Calculated properties

At the r²SCAN level, Au$_{3}$InBi [P2$_{1}$/m] shows an average QTAIM atomic volume of Au of 22.6 Å³, an average QTAIM atomic volume of In of 18.9 Å³ and an average QTAIM atomic volume of Bi of 24.1 Å³.

According to r2SCAN+rVV10, La$_{6}$FeAs$_{2}$ [P-62m] has an average QTAIM atomic volume of La of 26.6 Å³, an average QTAIM atomic volume of Fe of 25.8 Å³ and an average QTAIM atomic volume of As of 32.0 Å³.

At the r²SCAN level, HfAgIn2 [P4/mmm] shows an average QTAIM atomic volume of Hf of 18.6 Å³, an average QTAIM atomic volume of Ag of 19.7 Å³ and an average QTAIM atomic volume of In of 22.0 Å³.

According to r²SCAN, SrPtSbO6 [P312] has an average QTAIM atomic volume of Sr of 17.8 Å³, an average QTAIM atomic volume of Pt of 12.0 Å³, an average QTAIM atomic volume of Sb of 9.3 Å³ and an average QTAIM atomic volume of O of 15.1 Å³.

According to r²SCAN, Y$_{4}$IrSi$_{3}$ [Pmm2] has an average QTAIM atomic volume of Y of 16.6 Å³, an average QTAIM atomic volume of Ir of 31.6 Å³ and an average QTAIM atomic volume of Si of 25.8 Å³.

According to r²SCAN, TiMn$_{2}$As$_{4}$ [C2/m] has an average QTAIM atomic volume of Ti of 10.2 Å³, an average QTAIM atomic volume of Mn of 11.2 Å³ and an average QTAIM atomic volume of As of 24.3 Å³.

At the r²SCAN level, ScPtSi2 [Cmcm] shows an average QTAIM atomic volume of Sc of 11.4 Å³, an average QTAIM atomic volume of Pt of 26.0 Å³ and an average QTAIM atomic volume of Si of 14.5 Å³.

According to r2SCAN+rVV10, C$_{36}$H$_{30}$O$_{6}$ [P-1] has an average QTAIM atomic volume of C of 10.4 Å³, an average QTAIM atomic volume of H of 7.1 Å³ and an average QTAIM atomic volume of O of 13.9 Å³.